## CH3C(O)O/Rh(211)
rev-vdW-DF2 results
shortest bond from adsorbate O to surface Rh: 2.06 Å
longest C-H bond length within the adsorbate: 1.10 Å
C-C bond length within the adsorbate: 1.50 Å
C-O bond length within the adsorbate: 1.27 Å

## AlAs
DFT-r2SCAN results
on-site force constant of As (in any direction): 11.1 eV/Å²

## a-InGaZnO4 (low density, 5.24 g/cc), O atom (neighbours Ga at 1.93 Å (which has 5 O), Zn at 1.97 Å (4 O), In at 2.18 Å (5 O), In at 2.34 Å (4 O); 4.65 Å from the defect) at an O vacancy holding one H (charge 0; as H on metal; the missing O was bonded to 1 In, 1 Ga and 1 Zn; nearest metals Ga at 1.7 Å, Zn at 1.9 Å, Zn at 2.9 Å, In at 3.1 Å and In at 3.6 Å)
DFT-r2SCAN results
remark: not checked against measurements; a learned potential made the glass; it may ionize in a larger cell
isotropic ¹⁷O hyperfine coupling: -54.0 MHz
principal ¹⁷O hyperfine value (smallest in size): -47.1 MHz
principal ¹⁷O hyperfine value (middle in size): -47.2 MHz
principal ¹⁷O hyperfine value (largest in size): -67.6 MHz

## the gas-phase dissociation CH2(SiH3)2 → CH2SiH3 + SiH3, parent molecule: 1,3-disilapropane
B2GP-PLYP-D3(BJ)//ωB97X-D3(BJ) results
remark: not checked against measurements
bond dissociation energy at 0 K: 3.67 eV